Simulation summary

With HSE12+SOC, we obtain for the (100) facet of Rb2MgClBr3 [Immm] (12.5 Å film) a calculated electronic band gap of 4.88 eV.
With MVS, we obtain for a neutral Sn-on-Te antisite (site 4 of 5) in Zr4SnSe5Te5 [P3m1] (45-atom cell) a DOS within ~0.4 eV of E_F of 0.256 states/eV per atom.